- NbMo2 (space group I4/mmm, no. 139): DFT-PBEsol N(E) within ~0.2 eV of EF 0.478 states/eV per atom, Fermi-surface average of vF 7.782 10⁵ m/s
- zincblende CdS, Mo on the Cd site (Mo_Cd), 1 in 16: DFT-PBEsol calculated largest eigenvalue gap in the neighborhood of the Fermi level 1.286 eV, calculated E_gap (HOMO-LUMO) 0.000 eV; vs experimental value: undoped CdS (sphalerite, F-43m): band gap 2.42 eV (298 K)
- In4AlP4Sb (space group Cm), neutral In vacancy (site 2 of 4), 30-atom cell: PBE0 calculated largest eigenvalue gap in the neighborhood of the Fermi level 0.519 eV, calculated E_gap (HOMO-LUMO) 0.000 eV, largest atomic spin magnetic moment 0.204 Bohr magnetons
- Ta3W2Mo2 (space group Fmmm): DFT-PBEsol N(E) within ~0.4 eV of EF 0.617 states/eV per atom
- Ag5Ga4(110) slab (space group I4/mmm, no. 139), 21.0 Å film: DFT-HSE06 (remark: doubtful: the cells may differ in a second way, such as a distortion that only some of them made, so their differences needn't come from the stated change) vacuum work function 4.24 eV
- TeOSe (space group P21/m, no. 11), P on the Se site (P_Se), 1 in 8: r²SCAN+D3(BJ) ΔE_sub 1.57 eV
- CaPtGe (space group Imm2), (100) surface, 6.5 Å film: DFT-PBEsol vacuum work function 3.75 eV
- FeCo8Ni3(10-10) slab (space group P-31m, no. 162), 3.7 Å film: DFT-r2SCAN net spin moment 1.78 μ_B/atom
- MoRuGe (space group P-6m2), (11-20) surface, 10.5 Å film: DFT-r2SCAN vacuum work function 4.64 eV
- CaYPd6 (space group P4/mmm, no. 123), neutral Pd-site vacancy (V_Pd) (next to 2 Ca, 8 Pd and 2 Y), 32-atom cell: DFT-PBEsol N(E) within ~0.4 eV of EF 0.715 states/eV per atom
- TiVRhGa (space group F-43m, no. 216): PBEsol+DMFT calculated band-gap energy 0.28 eV
- Zr2CoPd3Ge3 (space group Amm2, no. 38): DFT-HSE06 N(E) within ~0.4 eV of EF 0.451 states/eV per atom
- Ba2HgIn (space group Immm): DFT-HSE06 calculated band-gap energy 0.00 eV
- In5GaP2Sb4 (space group P1), Cd substituting for In (site 3 of 5), 1 in 10: r²SCAN+SOC (remark: doubtful: it includes the strain energy of another functional's geometry) ΔE_sub 0.63 eV
- VGe (space group P213): DFT-r2SCAN volume per atom 14.2 A^3/atom
- Mg3Cd2Zn3O8 (space group Cm), neutral Zn vacancy (site 3 of 3), 32-atom cell, from the pure elements: DFT-HSE06 (remark: doubtful: it includes the strain energy of another functional's geometry) defect formation energy 6.56 eV
- HfNiSb (space group Pmma, no. 51): DFT-r2SCAN (remark: doubtful: the average over energy may be far from the value at the Fermi level itself, and can even change the other way) N(E) within ~0.4 eV of EF 0.545 states/eV per atom
- BeZn3S2Se2(11-20) slab (space group R3m, no. 160), 3.8 Å film: SG4 (remark: doubtful: it includes the strain energy of another functional's geometry) surface formation energy 0.34 J/m2
- RhTeBr (space group C2/m), sheet, 1 layer: r²SCAN+D3(BJ) EA 4.34 eV
- SrY2O4 (space group Cmcm, no. 63): MACE-MPA-0+D3(BJ) (machine-learned potential) bulk modulus K 124 GPa
- Ir2Sb2SeS (space group P21): DFT-r2SCAN alloy formation enthalpy from the P213 parent compounds IrSbSe and IrSbS 11.38 meV per atom
- B1 HfN, Ag on the Hf site (Ag_Hf), 1 in 27: DFT-r2SCAN (remark: doubtful) N(E) within ~0.4 eV of EF 0.255 states/eV per atom
- Sc4RhPd2Ga (space group R-3m, no. 166): DFT-HSE06 calculated band-gap energy 0.00 eV
- Ag2ZnSiO4 (space group Pc, no. 7), As on the O site (As_O) (site 1 of 4), 1 in 16: DFT-PBEsol (remark: doubtful: the moment doesn't fit the electron count, so bands are partly filled on this k-mesh) total spin moment per cell 0.591 Bohr magnetons, largest atomic spin magnetic moment 0.091 Bohr magnetons